With r²SCAN, we obtain for Ca2PdO4 [Pbam] (at 600 K) a median group velocity vg of the heat carriers in the direction of maximum thermal conductivity of 3.0 km s⁻¹ and a median relaxation time τ of the heat carriers in the direction of maximum thermal conductivity of 2.5 ps.
Calculations on free holes in Mg2N3Ta [Cmc2_1] with r2SCAN + SOC yield a thermoelectric power (TEP) at 600 K with doping of 1e+18 per cubic centimetre of 782 μV/K, a thermoelectric power (TEP) at 600 K with doping of 1e+19 per cubic centimetre of 584 μV/K, a thermoelectric power (TEP) at 600 K with doping of 1e+20 per cubic centimetre of 387 μV/K and a thermoelectric power (TEP) at 600 K with doping of 1e+21 per cubic centimetre of 196 μV/K.
Calculations on HgNd2O4 [C2/m] (at T = 600 K) with r²SCAN yield a κph of 2.9 W/m-K, a κ_lat without phonon-isotope scattering of 2.9 W/m-K, a lattice thermal conductivity at a crystallite size of 100 nm of 2.1 W/m-K, a phonon thermal diffusivity Dph of 1.2 mm²/s, an isochoric heat capacity per unit volume of 2.36 MJ/(m³ K) and a Cv-weighted anharmonic phonon linewidth as % of frequency of 4.9.
Calculations on ordered Mg0.5Zn0.5SiP2 [I-4] (at T = 300 K) with r²SCAN yield a κL along a in a single 100 nm grain of 7.1 W/m-K, a b-axis lattice thermal conductivity of a single 100 nm grain of 7.1 W/m-K and a lattice thermal conductivity along the c axis within a single 100 nm grain of 6.3 W/m-K.